Simulation summary

crystal & space group & system & theory & minimum S-Cu distance [Å] & distance from S to the nearest ideal Cu lattice site (vacant) [Å] \\
\hline
cubic Cu & Fm$\bar{3}$m & S bound to a monovacancy, S next to 12 Cu & r2SCAN meta-GGA & 2.56 & 0.00 \\